crystal; theory; electron effective mass along b [m_e]; electron effective mass along c [m_e]; effective electron mass in the a direction [m_e]
stronalsite (Al4SrNa2Si4O16); r²SCAN; 0.48; 0.49; 0.50